First-principles data

According to B3LYP-D4/C-PCM with no outer waters, [Zn(C₂O₄)(H₂O)₄] in water (octahedral, singlet, ligand bound by 2 carboxyl O; ligand, in any protonation state: oxalate) has a bond length from Zn to the ligand's carboxyl O of 2.068 Å, a shortest bond length from Zn to water of 2.134 Å and a longest bond length from Zn to water of 2.180 Å.
According to RPBE ΔSCF on r2SCAN+rVV10 geometries, an F atom (bonded to 3 Mo of the surface; one of 2 alike) of reacted XeF2 (split into Xe (on Mo) and 2 × F (on Mo)) on pristine molybdenum (110) substrate (adsorbed at an areal density of 0.89/nm²) (remark: not checked against measurements; other products may be lower) has a core-level F 1s binding-energy shift (relative to F bonded to Xe in gaseous XeF2, after adding the adsorbate-free surface's work function) of -2.20 eV.
According to rev-vdW-DF2//r2SCAN+rVV10, the reaction [C4H9O3P]H* + MoCl5 → [C4H9O3P]MoCl4* + HCl at a full inhibitor layer of butylphosphonic acid (bound by BuPO3H2 + OH* → PC4H10O3* + H2O; 3.4 per nm²) on amorphous SiO2 with 4.1 OH per nm² (1.45 nm² cell) (remark: not checked against measurements; an unconfirmed saddle; one patch of a glass that a learned potential made; the slab has a lower form) has a transition-state energy (relative to the separated reactants) of 0.13 eV and an activation barrier (from the adsorbed state) of 0.76 eV.
According to ωB97M-V//ωB97X-D3(BJ), cleavage of the B(AsH₃)–H bond in gas-phase BH(AsH₃) (remark: not checked against measurements; a ground state's spin is unsure; a species has a lower, rearranged form; the neutral has a lower form) has a bond dissociation energy at 0 K of 3.52 eV.
According to ωB97M-V/SMD//B3LYP-D4, the aqueous cleavage of the Si-Si bond of Si(OH)3-SiH2BH3⁻ (a cluster model of boron-doped silicon) by HF (explicit solvation by 3 further H2O, 1 mol dm⁻³ etchant, by an associative mechanism) (remark: this method missed its lab check) has a Gibbs energy barrier at 25 °C (largest rise from the reactants or any minimum reached first) of 171.9 kJ/mol, a log10 of the Eyring rate per bond in s⁻¹ (25 °C, 1 mol/L of etchant) of -17.3 and a log10 of the second-order Eyring rate constant per bond in L mol⁻¹ s⁻¹ (25 °C, dilute limit) of -17.3.
According to ωB97X-D3(BJ), gaseous Mn(O2CH) (name: (formato)manganese) has a Mn-O distance (center to ligand) of 2.152 Å and a O-Mn-O angle of 62 degrees.
According to ωB97M-V//ωB97X-D3(BJ), the gas-phase dissociation CH3CF2⁻ → CH2=CF2 + H⁻ (parent molecule: 1,1-difluoroethyl radical) (remark: not checked against measurements) has a dissociation energy at 0 K of 1.65 eV.
According to hybrid DFT (HSE06), the Sn_{Ga}–V_{Zn} complex in monoclinic ZnGaInO₄ (space group P2/m) (Ga and Zn ordered in rows, charge 0, spin 1/2, about C1 symmetry, nucleus: In with 6 O at 2.13 to 2.21 Å, 2.2 Å from the atom with the most spin) (remark: this charge is never the stable one; the isotropic part lacks core polarization) has an isotropic ¹¹⁵In hyperfine coupling a of -134 MHz and an axial ¹¹⁵In hyperfine coupling b (A∥ = a + 2b) of -0.96 MHz.
At the optB88-vdW//rev-vdW-DF2 level, the reaction SiCl3N(CH3)2* → SiCl2N(CH3)2* + Cl* on Si-terminated ZrSi2(021) (axes c < a < b) (remark: not checked against measurements) shows a reaction energy (each species adsorbed separately) of -1.33 eV.
According to DFT (PBEsol), wurtzite GaN with 33.3% Lu on the cation sublattice ((0001) film, 0% epitaxial strain, one Ga₃₂Lu₁₆N₄₈ SQS supercell) (remark: not checked against measurements) has a lattice constant a of 3.359 Å and a lattice constant c of 5.266 Å.
According to PBEsol on HSE06 geometries, the mean line of the regular Zn atoms inside the amorphous InGa3Zn2O8 in a stack of amorphous HfO₂ on an amorphous InGa₃Zn₂O₈ substrate (remark: one small model of the interface) has a standard deviation over atoms of the initial-state Zn 2p shift of 0.27 eV.
According to B3LYP-D4/C-PCM with 12 explicit outer waters, Ga(C₂H₇NO)(H₂O)₄³⁺ (aq) (octahedral, singlet, ligand bound by 1 alcohol OH and 1 amine N, protonated at coordinated alcohol O; ligand, in any protonation state: ethanolamine) has a mean bond length from Ga to the ligand's alcohol OH of 2.020 Å, a mean bond length from Ga to the ligand's amine N of 2.059 Å, a mean bond length from Ga to water of 1.998 Å, a number of hydrogen bonds donated to the outer waters of 9 and a number of hydrogen bonds accepted from the outer waters of 0.00.